Computed values

## crystalline Si3Ge (P-4m2) with 3.8×10²⁰ cm⁻³ of N impurities at 3.12% Ge-site occupancy, ordered alloy, periodic array of neutral dopants, at the undoped r2SCAN lattice, site symmetry m
r²SCAN results
remark: not checked against measurements; another form is close in energy, and other methods may prefer it
⟨dNN⟩ around N: 2.177 Å
smallest interatomic separation between N and its nearest neighbors (NN): 1.849 Å
longest bond length around N: 3.156 Å
distance of N from the ideal lattice position: 0.58 Å
total magnetic moment per dopant: 1 μ_B
average nearest-neighbor distance of the replaced atom in the undoped crystal: 2.396 Å